orthorhombic arsenic pentoxide by r2SCAN+rVV10 => crystal cohesive energy 4.17 eV/atom; vs observed: cohesive energy = 4.32 eV per atom
spinel cadmium indate [#227] by r2SCAN+rVV10 => crystal cohesive energy 4.32 eV/atom
half-Heusler TiCoSb [F-43m] by r2SCAN+rVV10 => crystal cohesive energy 4.90 eV/atom
tetragonal calcium tungstate [#88] by r2SCAN meta-GGA => crystal cohesive energy 6.44 eV/atom